DFT results

Crystal	Case	Method	Remark	Result
clean (111) surface of copper	surface Cu atom (bonded to 9 Cu, and to Al of the adsorbate; level with the adsorbate-free surface's top heavy atom; one of 3 alike) beside intact adsorbed AlMe, coverage = 1.14/nm2	RPBE ΔSCF on r2SCAN+rVV10 geometries	its lab check passed, but had no case like this	BE(Cu 2p3/2) relative to the Fermi edge with single-line experimental calibration 932.98 eV; Cu 2p3/2 core-level shift with respect to the substrate line 0.17 eV
Cu2O(111) (clean surface)	surface Cu atom (bonded to O, and to 2 C of the adsorbate; 0.4 Å below the adsorbate-free surface's top heavy atom) beside intact adsorbed Ru(EtCp)2, coverage = 0.81/nm2	PBEsol ΔSCF on r2SCAN+rVV10 geometries	its lab check passed, but had no case like this; another termination may be more stable; the surface is metastable, as it has a lower form; its calibration, in a metal, may not carry over; less sure for a transition metal in a compound	BE(Cu 2p3/2) relative to E_vac of the surface prior to adsorption (single-line experimental calibration) 937.88 eV
α-cristobalite SiO2(101) with 4.9 single silanols per nm²	Cu atom (in CHCuO2; bonded to 2 O and C, and to 2 O of the surface) of the adsorbed product of the step O-Cu(hfac)* + HCOOH → O-Cu(O2CH)* + Hhfac (earlier: Cu(hfac)2 binds at O-H and loses hfac as Hhfac), coverage 0.61 per nm²	PBEsol ΔSCF on r2SCAN+rVV10 geometries	its lab check passed, but had no case like this; its calibration, in a metal, may not carry over; the product may have lower forms; less sure, as electrons probably drifted into a level that the hole pulls down; about the mean of a spin-split line; less sure for a transition metal in a compound	BE(Cu 2p3/2) relative to E_vac of the surface prior to adsorption (single-line experimental calibration) 939.76 eV